gas-phase ion-pair formation e⁻ + Zn(Me-amd) → Zn⁺ + Me-amd⁻ + e⁻, Me-amd: N,N'-dimethylacetamidinato
functional: r²SCAN-D4//ωB97X-D3(BJ)
remark: not checked against measurements
thermochemical reaction threshold ΔE(0 K): 9.10 eV

gas-phase ion-pair formation e⁻ + HfF4(NCMe) → HfF3(NCMe)⁺ + F⁻ + e⁻, NCMe: acetonitrile
functional: r²SCAN-D4//ωB97X-D3(BJ)
remark: not checked against measurements
thermochemical reaction threshold ΔE(0 K): 9.05 eV

gas-phase ion-pair formation e⁻ + Al(CH2tBu)Cl2 → AlCl2⁻ + CH2tBu⁺ (rearranged) + e⁻
functional: ωB97M-V//ωB97X-D3(BJ)
remark: not checked against measurements
thermochemical reaction threshold ΔE(0 K): 7.48 eV

O-loss channel forming Nb(NH₂)⁻ in DEA to gaseous NbO(NH₂)
functional: CCSD(T)//ωB97X-D3(BJ)
remark: not checked against measurements; some of this molecule's thresholds have a large triples correction
thermochemical reaction threshold ΔE(0 K): 6.73 eV

the gas-phase ion-pair formation e⁻ + CaMe2 → CaMe⁺ + CH3⁻ + e⁻
functional: ωB97M-V//ωB97X-D3(BJ)
remark: not checked against measurements
thermochemical reaction threshold ΔE(0 K): 7.59 eV

electron-impact dissociative attachment of HfF₂ gas forming HfF and F⁻
functional: B2GP-PLYP-D3(BJ)//ωB97X-D3(BJ)
remark: not checked against measurements; the spin-orbit correction may lower a closed shell slightly too much
thermochemical reaction threshold ΔE(0 K): 3.40 eV

the gas-phase dissociative ionization e⁻ + C6F14 → CF3CF2CFCF2CF2CF3⁺ (rearranged) + F + 2 e⁻, parent molecule: perfluorohexane
functional: B2GP-PLYP-D3(BJ)//ωB97X-D3(BJ)
remark: this method's mean absolute error is over its lab check's limit
thermochemical reaction threshold ΔE(0 K): 14.07 eV

gas-phase reaction e + (CuBr)2 → CuBr⁺ + CuBr + 2e (dissociative ionisation)
functional: r²SCAN-D4//ωB97X-D3(BJ)
remark: not checked against measurements
thermochemical reaction threshold ΔE(0 K): 11.87 eV

the gas-phase dissociative electron attachment e⁻ + WO2Me → W(O)Me + O⁻
functional: CCSD(T)//ωB97X-D3(BJ)
remark: not checked against measurements; some of this molecule's thresholds have a large triples correction
thermochemical reaction threshold ΔE(0 K): 6.06 eV

gas-phase dissociative electron attachment e⁻ + MeN=CH2 → CH3NCH⁻ + H, parent molecule: N-methylmethanimine
functional: CCSD(T)//ωB97X-D3(BJ)
remark: not checked against measurements
thermochemical reaction threshold ΔE(0 K): 3.54 eV

gas-phase dissociative electron attachment e⁻ + BEt2Cl → BEtCl + C2H5⁻
functional: r²SCAN-D4//ωB97X-D3(BJ)
remark: not checked against measurements
thermochemical reaction threshold ΔE(0 K): 4.39 eV

gas-phase dissociative ionization e⁻ + InCl(OEt) → In(OEt)⁺ + Cl + 2 e⁻
functional: B2GP-PLYP-D3(BJ)//ωB97X-D3(BJ)
remark: not checked against measurements
thermochemical reaction threshold ΔE(0 K): 10.22 eV